| crystal | space group | case | method | remark | [ρ(B) − ρ(0)]/ρ(0) (orbital, B ⊥ J, mean of three axes, Bλ = 100 T nm) [%] | [ρ(B) − ρ(0)]/ρ(0) (orbital, B ⊥ J, mean of three axes, Bλ = 1000 T nm) [%] | longitudinal orbital magnetoresistance Δρ/ρ at Bℓ = 100 T nm, averaged over three axes [%] | longitudinal orbital magnetoresistance Δρ/ρ at Bℓ = 1000 T nm, averaged over three axes [%] |
|---|---|---|---|---|---|---|---|---|
| D024 HfPt3 | P6_3/mmc, #194 | cell and coordinates from the r²SCAN meta-GGA | r2SCAN+SOC + Boltzmann transport with a constant mean free path | not checked against measurements | 1.7 | 82 | 0.26 | 5.1 |
| LaRuGe3 | I4mm, #107 | cell and coordinates from the r²SCAN meta-GGA | r2SCAN+SOC + Boltzmann transport with a constant mean free path | not checked against measurements | 0.51 | 25 | 0.16 | 6.6 |
| TiOsSi | Ima2, #46 | geometry optimized at the r²SCAN level, axis convention c < a < b | r2SCAN+SOC + Boltzmann transport with a constant mean free path | not checked against measurements | 2.0 | 49 | 0.62 | 13 |
| YGe3 | Cmcm, #63 | geometry optimized at the r²SCAN level, axis convention c < a < b | LAK + Boltzmann transport with a constant mean free path | not checked against measurements | 3.0 | 62 | 1.6 | 28 |
| Li2CdGe | Fm-3m, #225 | cell and coordinates from the r²SCAN meta-GGA | LAK + Boltzmann transport with a constant mean free path | not checked against measurements; the lattice has imaginary phonons at 295 K in one or more functionals | 1.8 | 37 | 1.4 | 15 |
| pyrite-type platinum dibismuthide | - | cell and coordinates from the r²SCAN meta-GGA | r2SCAN + Boltzmann transport with a constant mean free path | not checked against measurements; without dispersion, so weakly bound layers or chains may lie too far apart | 4.4 | 140 | 1.8 | 28 |
| V3CP | Cmcm, #63 | structure optimized with r2SCAN, axes chosen so that b > c > a | PBEsol + Boltzmann transport with a constant mean free path | not checked against measurements | 2.0 | 45 | 0.92 | 20 |
| Na3AgIn2 | Fd-3m, #227 | cell and coordinates from the r²SCAN meta-GGA | r2SCAN+SOC + Boltzmann transport with a constant mean free path | not checked against measurements | 4.4 | 61 | 2.5 | 29 |